First-principles data

- amorphous Al2O3 between W(110) electrodes with 6.2 more O per nm², W atom (bonded to 1 H at 1.76 Å and 10 W at 2.62 to 3.21 Å; bonded to the added H; in the electrode's outer plane) at H on O's site (1.5 Å into the amorphous Al2O3 from the electrode's outer plane) in a stack: PBEsol ΔSCF on r2SCAN geometries (remark: atoms' shifts narrowly missed their lab check; one small model of the interface; the stack has a lower, rebuilt form; includes a wider rearrangement of the stack; atoms move off their sites) W 4f chemical shift relative to the same atom in the absence of the defect -0.46 eV, initial-state term of ΔE_B(W 4f) relative to the same atom in the defect-free model -0.52 eV, W 4f chemical shift due to final-state effects, relative to the same atom in the defect-free system 0.06 eV
- a-HfO2 on monolayer WSe2, W atom (bonded to 1 H at 2.03 Å and 5 Se at 2.49 to 2.53 Å; bonded to the added H; 3.1 Å into the monolayer WSe2 from the other interface) at a Se vacancy with added 2 H (charge +2; 1.3 Å into the monolayer WSe2 from the interface) in a stack: PBEsol ΔSCF on HSE06+D3(BJ) geometries (remark: atoms' shifts narrowly missed their lab check; one small model of the interface) tungsten 4f binding-energy shift relative to the mean line inside defect-free monolayer WSe2 0.61 eV, initial-state part of the W 4f shift (relative to the mean line inside the monolayer WSe2 without the defect) 0.69 eV, final-state (screening) part of the W 4f shift (relative to the mean line inside the monolayer WSe2 without the defect) -0.08 eV
- 2H-WSe2, hydrogen–molybdenum defect pair (H_i–Mo_W), 2H polytype, at the measured lattice, charge +1, atom: W with 1 H at 1.91 Å and 6 Se at 2.52 to 2.55 Å, 1.9 Å from the defect: PBEsol ΔSCF on r2SCAN geometries (remark: such values missed their lab check, which had only other elements) W 4f core-level binding energy shift from the defect-free crystal 0.68 eV